First-principles data

- ZnGe13Si17P (space group P1): r²SCAN average Bader volume of Zn 16.9 Å3, average Bader volume of Ge 22.7 Å3, average Bader volume of Si 19.9 Å3, average Bader volume of P 25.0 Å3
- ScHf2Co (space group Cmcm): r²SCAN average Bader volume of Sc 13.1 Å3, average Bader volume of Hf 20.7 Å3, average Bader volume of Co 23.7 Å3